Simulation summary

Formula	Space group	System	Functional	Remark	Result
Mg5Bi	P-62m	(10-10) surface, 4.8 Å film	hybrid DFT (HSE06)	doubtful	N(E) within ~0.2 eV of E_F 0.557 states/eV per atom
YBiO2I2	-	Te substituting for I (next to 1 Bi, 4 I, 4 O and 4 Y) in a sheet, 1 in 8	hybrid DFT (HSE06)	doubtful: the run may have ended in a false, metastable or unconverged electronic or spin state	theoretical widest band gap in the vicinity of the Fermi level 1.736 eV; theoretical electronic gap between occupied and empty levels 0.000 eV